DFT results

Within DD-RSH-CAM, the Pd_{Bi} defect in BiSbTe3 (space group P2/m, monoclinic) (ordered alloy) is found to have a distance from the Pd atom to its nearest neighbour, Te (charge -3) of 2.62 Å and a displacement of the Pd atom from the lattice site (charge -3) of 1.71 Å.